Computed values

formula & case & functional & remark & result \\
\hline
pristine NiAl(110) & reaction MoO2Cl2 → MoOCl2* + O*, slab cell with a surface area of 0.92 nm² & r2SCAN+rVV10 & other bonds change too & Mo–O separation at the saddle point for the bond that breaks 2.76 Å; lower limit of the transition-state imaginary frequency 67 cm^-1 \\
OH-terminated α-cristobalite SiO2(101), 4.9 single SiOH/nm² & reaction O-Mo(NMe2)3* + H2O → O-Mo(NMe2)2(OH)* + HNMe2 (co-reactant's ligand exchange; following O-H* + Mo(NMe2)4 → O-Mo(NMe2)3* + HNMe2; the grafted Mo is bonded to one O of the surface), lateral cell area of 1.63 nm² & r2SCAN+rVV10 & - & TS distance between the Mo and O atoms that become bonded 2.43 Å; TS distance between the H and O atoms that become bonded 1.62 Å; TS distance between the H and N atoms that become bonded 1.45 Å; TS bond length of the shorter of the two O–H bonds that are cleaved 1.00 Å; R(O-H) in the transition-state geometry, longer of the two bonds broken 1.10 Å; transition-state interatomic distance of the Mo–N bond broken in the reaction 2.07 Å \\
hydroxylated m-ZrO2(-111) slab carrying 4.5 bridging OH per nm² & reaction MoCp2H2 → MoH(C5H5)2* + H* (MoCp2H2 = bis(cyclopentadienyl)dihydridomolybdenum), slab cell with a surface area of 1.33 nm² & r2SCAN+rVV10 & - & Mo–O separation at the saddle point for the bond that forms 2.67 Å; H–Zr separation at the saddle point for the bond that forms 2.11 Å; Mo–H separation at the saddle point for the bond that breaks 2.61 Å; lower limit of the transition-state imaginary frequency 293 cm^-1 \\
amorphous Al2O3 surface bearing 7.2 OH groups per nm² & reaction MoOCl4 → MoOCl3* + Cl*, slab cell with a surface area of 1.11 nm² & r2SCAN+rVV10 & one patch of a glass that a learned potential made; the saddle may be that of another motion; the slab has a lower form & Mo–O separation at the saddle point for the bond that forms 2.13 Å; Cl–Al separation at the saddle point for the bond that forms 2.22 Å; Mo–Cl separation at the saddle point for the bond that breaks 3.95 Å; lower limit of the transition-state imaginary frequency 33 cm^-1 \\